{"compound": "tetragonal ordered MgSe0.8Te0.2", "space_group": "I4/mmm", "method": "DFT (PBEsol)", "median energy of the optical transitions [eV]": 5.100}
{"compound": "orthorhombic ScY2LaP4", "space_group": "Imma", "system": "-2.25% isotropic strain within the (001) plane", "method": "PET-OMAD-S (machine-learned potential)", "energy relative to the unstrained cell [meV/atom]": 11.56, "mean in-plane stress, positive in tension [GPa]": -3.885}